Calculated properties

rev-vdW-DF2 run on CaBi2Te2S2 (space group R-3m) finished: density ρ = 6.28 g cm⁻³